{"formula": "In5Ga3Se5S3", "sg": "P3m1", "xc": "HSE06+D3(BJ)", "calculated widest gap near the Fermi level [eV]": 1.365, "calculated gap between filled and empty levels [eV]": 1.365}
{"formula": "NaRhSe2", "sg": "R-3m", "xc": "DFT (PBEsol)", "hole mass (harmonic mean over directions) [m_e]": 1.504}
{"formula": "Mg2HfPd9", "sg": "P4/mmm", "xc": "HSE06 hybrid DFT", "density of states within about 0.4 eV of the Fermi level [states/eV per atom]": 0.550}
{"formula": "Nb8Co", "sg": "I4/mmm", "case": "(1 0 0) facet, 9.6 Å thick", "xc": "r2SCAN meta-GGA", "density of states within about 0.2 eV of the Fermi level [states/eV per atom]": 0.989, "spin polarisation near the Fermi level [%]": 3.37, "largest spin moment on one atom [μB]": 1.664}
{"formula": "FrCsAu6Se4", "sg": "C2/m", "xc": "r2SCAN meta-GGA", "transverse speed of sound in a polycrystal [km/s]": 0.804, "elastic Debye temperature [K]": 84.57}
{"formula": "Y6GaBi2", "sg": "P-62m", "case": "neutral Ga interstitial, 27-atom cell, from the pure elements", "xc": "r2SCAN meta-GGA", "formation energy [eV]": -0.38}
{"formula": "Sr4Fe4O11", "sg": "Cmmm", "case": "sulfur at the oxygen position (site 1 of 3), 1 out of 22", "xc": "DFT (PBEsol)", "remark": "not the ground state", "density of states within about 0.4 eV of the Fermi level [states/eV per atom]": 0.354, "spin polarisation near the Fermi level [%]": -43.15, "net spin moment of the cell [μB]": 27.93, "largest spin moment on one atom [μB]": 3.118}
{"formula": "HfPtSi2", "sg": "Pmn21", "case": "neutral hafnium antisite on the platinum site, relative to the pure elements, supercell of 32 atoms", "xc": "r2SCAN meta-GGA", "remark": "doubtful: a reported test of magnetic order or of stability may not show what is said of it", "formation energy [eV]": 1.04}